Task: estimate the HSE06 on r²SCAN geometries result for an O atom (bonded to 1 In, 1 Ga and 2 Zn; 3.25 Å from the defect) at an O vacancy (charge +2; the missing O was bonded to 1 In and 2 Zn; nearest metals In at 2.2 Å, Zn at 2.4 Å, Zn at 2.5 Å, Ga at 2.7 Å and Ga at 2.8 Å) in InGaZnO4 (amorphous) (remark: such values missed their lab check; a learned potential made the glass).
Answer: ¹⁷O quadrupolar coupling constant C_Q -1.77 MHz